First-principles data

1. slab model of the orthorhombic Pbcn Hf0.5Zr0.5O2 (010) surface (free-standing, 6 cation layers), indexed with a = 4.9 Å, b = 5.7 Å, c = 5.2 Å, alternating Hf/Zr layers, coverage of 1 H2O per 26 Å² surface cell on each side: r2SCAN+rVV10 (remark: not checked against measurements; it may have no barrier to the lower form; sensitive to the arrangement of H; only metastable; the k-mesh can miss a band edge) EA (bulk band edge, higher-vacuum-level surface) 2.35 eV, electron affinity E_vac − EC (bulk EC, lower of the two faces' vacuum levels) 1.81 eV
2. a free-standing (110) film of 6 cation layers cut from rutile (P42/mnm) TiO2, 2×1 cell, bare, doped with 2 Y for Ti and 1 O vacancy per 38 Å² cell, dopants in the outermost cation layer: one-shot HSE06 on r2SCAN+rVV10 orbitals and geometries (remark: not checked against measurements; includes a lasting rearrangement of the host; one-shot gaps come out too wide in this compound; the k-mesh can miss a band edge) electron affinity χ on the dopant side 3.81 eV, electron affinity (EA) at the face farther from the dopants 4.40 eV, theoretical bandgap energy (counting any surface states) 3.87 eV
3. a free-standing (001) film of 8 cation layers cut from polar orthorhombic (Pca21) ZrO2, polar axis c, 1×2 cell, with 1 × (O²⁻ added on the positive face and O²⁻ taken off on the negative face) per 53 Å² cell: one-shot HSE06 on r2SCAN+rVV10 orbitals and geometries (remark: not checked against measurements; the k-mesh can miss a band edge) electron affinity of the positive polar surface 3.11 eV, theoretical bandgap energy (counting any surface states) 5.03 eV
4. freestanding rutile-type SnO2 (P42/mnm) nanosheet with (101) faces and a thickness of 2 cation layers, clean surface: HSE06 on r2SCAN+rVV10 geometries (remark: not checked against measurements; the k-mesh can miss a band edge) electron affinity from the bulk CBM, averaged over both surfaces 5.91 eV
5. unsupported (101) nanosheet comprising 8 cationic layers of orthorhombic Pca21-HfO2, polar axis along c, 3 HF adsorbed on each surface per 36 Å² cell: r2SCAN+rVV10 (remark: not checked against measurements; it may have no barrier to the lower form; sensitive to the arrangement of H; only metastable; the k-mesh can miss a band edge) E_vac − E_CBM(bulk) at the positive polar face 0.99 eV
6. freestanding rutile-type TiO2 (P42/mnm) nanosheet with (110) faces and a thickness of 4 cation layers, 2×1 supercell, on each face 1 × (3 O → 2 N) per 38 Å²: HSE06 on r2SCAN+rVV10 geometries (remark: not checked against measurements; the k-mesh can miss a band edge) electron affinity from the bulk CBM, averaged over both surfaces 3.84 eV
7. freestanding (110) film of cubic-phase CeO2 (fluorite, space group Fm-3m) with a thickness of 8 cation layers, with 1 × (3 O → 2 N) substitution on each surface per 42 Å² cell: one-shot HSE06 on r2SCAN+rVV10 orbitals and geometries (remark: not checked against measurements; one-shot gaps come out too wide in this compound; the k-mesh can miss a band edge) electron affinity from the bulk CBM, averaged over both surfaces 0.93 eV
8. substrate-free (10-10) slab of 8 cation planes cut from hexagonal La2O3 (space group P-3m1), clean slab, indexed to a 3.9 × 3.9 × 6.1 Å bulk cell: one-shot HSE06 on r2SCAN+rVV10 orbitals and geometries (remark: not checked against measurements; the k-mesh can miss a band edge) EA (bulk band edge, higher-vacuum-level surface) 0.95 eV, electron affinity E_vac − EC (bulk EC, lower of the two faces' vacuum levels) 0.92 eV